DFT results

Calculations on a substrate-free Hf0.5Zr0.5O2 film 5 cation layers thick, cut parallel to the (111) plane of the monoclinic P21/c crystal (alternating Hf/Zr layers, coverage of 4 H2O per 49 Å² surface cell on each side) with LDA on r2SCAN+rVV10 geometries (remark: the same calculation in r2SCAN+rVV10 missed its lab check) yield an E_surf (mean of both faces, relative to the crystal and free H2O at 0 K) of -0.5 J/m^2 and an adsorption energy per H2O relative to the bare film (negative if favorable) of -1.607 eV.
Calculations on a vacuum-separated HfO2 (011) slab containing 6 cation planes and constructed from the non-centrosymmetric orthorhombic structure (space group Pca2_1) (3 adsorbed H2O per face in a 37 Å² cell, negative face given 1 H⁺ taken from the positive face, polar direction c) with r2SCAN+rVV10 (remark: not checked against measurements) yield an E_surf (mean of both faces, relative to the crystal and free H2O at 0 K) of -0.1 J/m^2, a formation energy relative to monoclinic P21/c bulk and gas-phase H2O at 0 K of 9.0 meV per cation, a parent-crystal ΔE vs. bulk monoclinic (P21/c) of 44.8 meV per cation and a change in total energy per cell when the adsorbate-free film takes up H2O (negative if stabilizing) of -10.758 eV.
With LDA on r2SCAN+rVV10 geometries, we obtain for a substrate-free ZrO2 film 3 cation layers thick, cut parallel to the (-111) plane of the monoclinic P21/c crystal (4 O replaced by 2 F apiece on each surface per 44 Å² cell) (remark: not checked against measurements) an E_surf (mean of both faces, relative to the crystal and free HF and H2O at 0 K) of -1.2 J/m^2, a formation energy relative to bulk monoclinic P21/c and gas-phase HF and H2O at 0 K of -574.9 meV per cation, an energy of the exchange reaction between the bare film and HF, evolving H2O, per O replaced by 2 F (negative if exothermic) of -1.759 eV and a magnitude of the vacuum-level offset between the two faces of 0.00 eV.